Simulation summary

r2SCAN+rVV10 run on non-crystalline 56.5BaO–30.5HfO2–13Ta2O5 (mol%) (remark: a learned potential made the glass) finished: vibrational specific heat (harmonic, T = 100 K) = 0.150 J/g·K, vibrational specific heat (harmonic, T = 150 K) = 0.201 J/g·K, vibrational specific heat (harmonic, T = 200 K) = 0.238 J/g·K, vibrational specific heat (harmonic, T = 250 K) = 0.265 J/g·K, vibrational specific heat (harmonic, T = 300 K) = 0.284 J/g·K, vibrational specific heat (harmonic, T = 400 K) = 0.309 J/g·K
r2SCAN with HSE06's shift run on non-crystalline Hf0.51La0.49O1.481N0.183 (remark: a learned potential made the glass) finished: calculated Tauc gap = 4.223 eV, refractive index at 633 nm = 2.130
r2SCAN+rVV10 run on non-crystalline 35SiO2-7TiO2-58TeO2 (mol%) (remark: a learned potential made the glass; this method failed its lab check; its conductivities tend to be low) finished: 100 K thermal conductivity by the Allen-Feldman (AF) method = 0.322 W m-1 K-1, 150 K thermal conductivity by the Allen-Feldman (AF) method = 0.416 W m-1 K-1, 200 K thermal conductivity by the Allen-Feldman (AF) method = 0.479 W m-1 K-1, 250 K thermal conductivity by the Allen-Feldman (AF) method = 0.524 W m-1 K-1, 400 K thermal conductivity by the Allen-Feldman (AF) method = 0.602 W m-1 K-1, 500 K thermal conductivity by the Allen-Feldman (AF) method = 0.629 W m-1 K-1
r2SCAN+rVV10 run on non-crystalline In16As7Se55Te22 (remark: a learned potential made the glass) finished: vibrational specific heat (harmonic, T = 100 K) = 0.200 J/g·K, vibrational specific heat (harmonic, T = 150 K) = 0.229 J/g·K, vibrational specific heat (harmonic, T = 200 K) = 0.242 J/g·K, vibrational specific heat (harmonic, T = 250 K) = 0.249 J/g·K, vibrational specific heat (harmonic, T = 300 K) = 0.253 J/g·K, vibrational specific heat (harmonic, T = 400 K) = 0.257 J/g·K